First-principles data

| formula | space group | system | theory | remark | result |
|---|---|---|---|---|---|
| hafnium dioxide | Pca2_1 | Mn_{i} diffusion, path: the lowest for long-range travel along one line, charge 0 | DFT (PBEsol) | a change of spin could lower the barrier; a rival form or path lies close; not checked against measurements | migration volume (positive if pressure raises the barrier) 4.3 Å³ |
| wurtzite gallium mononitride | P6_3mc | vacancy-mediated Sc diffusion on the Ga sublattice, path: the lowest for long-range travel within one plane, charge -3 | DFT (PBEsol) | a rival form or path lies close; not checked against measurements | migration volume (positive if pressure raises the barrier) -2.1 Å³; slope of the migration barrier with tensile biaxial strain in the (001) plane 101 meV/%; slope of the migration barrier with tensile strain under uniaxial stress along [100] (minimum over orientations) -21 meV/%; slope of the migration barrier with tensile strain under uniaxial stress along [100] (maximum over orientations) 131 meV/% |